Formula	Symmetry	Case	Method	Remark	Result
Sc₂CrC₂	C2/m, No. 12	lutetium on the scandium site (Lu_Sc) (4-fold site), sublattice concentration 1/12	r²SCAN	-	lattice constant a 10.26 Å; lattice constant b 4.714 Å; lattice constant c 6.253 Å; mean distance from the doped site to its 4 nearest neighbours 2.383 Å; change in volume per atom 0.917 %
ScFe₂Al₄	I4/mmm, No. 139	thallium on the aluminum site (Tl_Al), sublattice concentration 1/16	r²SCAN	-	lattice constant a 6.501 Å; lattice constant c 5.038 Å; mean distance from the doped site to its 9 nearest neighbours 2.758 Å; change in volume per atom 2.590 %
MgHg3S4	P-43m	-	r²SCAN	-	lattice constant a 5.858 Å
Ni₁₆CrIn₁₅	Fm3̄m, No. 225	-	r²SCAN	-	lattice constant a 12.41 Å
Sb6S2Se4Te3	P1	-	r2SCAN+D3(BJ)	-	lattice constant a 4.077 Å; lattice constant b 10.13 Å; lattice constant c 10.76 Å
Ta4MoSe10	Cm	Sb substituting for Ta (site 3 of 4), 1 in 12	r2SCAN+D3(BJ)	-	lattice constant a 5.994 Å; lattice constant b 3.434 Å; lattice constant c 32.30 Å; change in volume per atom 2.001 %
clinopyroxene manganese metagermanate	-	gallium on the germanium site (Ga_Ge), sublattice concentration 1/8	r²SCAN	not the ground state	lattice constant a 9.872 Å; lattice constant b 9.185 Å; lattice constant c 5.279 Å; mean distance from the doped site to its 4 nearest neighbours 1.852 Å; change in volume per atom -1.351 %
In₄GaTe₃Se₂	Cm, No. 8	-	GGA-PBEsol	-	lattice constant a 7.300 Å; lattice constant b 4.215 Å; lattice constant c 17.34 Å
YSc₂AlN₄	Cmmm, No. 65	-	r²SCAN	-	lattice constant a 6.333 Å; lattice constant b 9.070 Å; lattice constant c 3.180 Å
MgIr₂In	Fm3̄m, No. 225	cadmium on the magnesium site (Cd_Mg), sublattice concentration 1/8	r²SCAN	-	lattice constant a 6.329 Å; mean distance from the doped site to its 8 nearest neighbours 2.763 Å; change in volume per atom 0.661 %
L12 MnNi₃	-	niobium on the nickel site (Nb_Ni), sublattice concentration 1/24	r²SCAN	-	lattice constant a 3.575 Å; mean distance from the doped site to its 12 nearest neighbours 2.587 Å; change in volume per atom 2.315 %
Sr₂In	P31m, No. 157	magnesium on the indium site (Mg_In) (6-fold site), sublattice concentration 1/9	r²SCAN	-	lattice constant a 9.389 Å; lattice constant c 4.827 Å; mean distance from the doped site to its 6 nearest neighbours 3.484 Å; change in volume per atom 1.258 %